First-principles data

When Lu₂ZnTiO₆ (space group R3̄, #148) is calculated with HSE06, the E_form is -3.03 eV per atom.

We ran v2-sregTM on PdTeSe (space group P2₁/c, #14) (ε = +1.6% along [010], all other strain components zero) and found that its calculated bandgap energy is 0.00 eV.

We ran PBEsol on Cu₂MnI₄ (space group I4̄2m, #121) and found that its net spin moment is 0.00 μB per atom.

When LuZrTaO₆ (space group P4₂nm, #102) is calculated with EV93, the me* is 1.76 m₀.

We ran optB88-vdW on VCdI₄ (space group C2/m, #12) and found that its hole effective mass (harmonic mean over directions) is 1.879 m₀ and its maximum spin magnetic moment on a single atom is 2.782 Bohr magnetons.

When YTi2Mn3 (space group P4/mmm) (on the lattice of YTi2Ru3) is calculated with PBEsol+SOC (remark: doubtful), the density of states within about 0.2 eV of the Fermi energy is 1.118 states/eV per atom, the maximum spin magnetic moment on a single atom is 2.232 Bohr magnetons and the largest single-atom μ_orb (magnitude) is 0.009 Bohr magnetons.

When In3GaAsSb3 (space group Pm) is calculated with r²SCAN, the atomic volume is 31.9 Å3/atom.

We ran vdW-DF2 on 1T-PtSe₂ and found that its lowest Γ-point phonon frequency excluding acoustic modes (imaginary reported as negative) is 138.4 cm-1.

We ran BEEF-vdW on Y₄Zr₂C₅N (space group Cm, #8) and found that its atomic volume is 15.0 Å3/atom.

We ran PBEsol on MgCdSe₂ (space group R3m, #160) and found that its atomic volume is 27.1 Å3/atom.

When TaZrC₂ (space group Pmmn, #59) is calculated with GAM (remark: doubtful: it includes the strain energy of another functional's geometry), the E_form is -0.17 eV per atom.

We ran HSE06 on AgCu₅ (space group P4/mmm, #123) and found that its density of states within about 0.2 eV of the Fermi energy is 0.233 states/eV per atom.

When AgAsSnS₄ (space group Imma, #74) is calculated with r²SCAN, the atomic volume is 22.2 Å3/atom.

We ran SOGGA11-X on Au2HPS4 (space group P1) (+3% biaxial strain in the (001) plane, other dimensions held) and found that its calculated bandgap energy is 4.98 eV.

When Cu2MnZrTe4 (space group Fmm2) is calculated with r²SCAN, the atomic volume is 29.5 Å3/atom.

We ran HSE06 on CaPtCuSi2 (space group I-4m2) and found that its E_form is -0.69 eV per atom.